DFT results

PBE0 predicts that NiIn7Si4F24 in P-42m (remark: the magnetic order is undecided) has a max. atomic moment of 0.98 Bohr magnetons, a magnetic polarization J of 0.02 T and a min(E_non-FM) − E_FM of 0.0 meV per magnetic atom. r2SCAN predicts that WNi6Zn in P4/mmm has a modulus of elasticity in shear of 111 GPa and an elastic modulus of 286 GPa.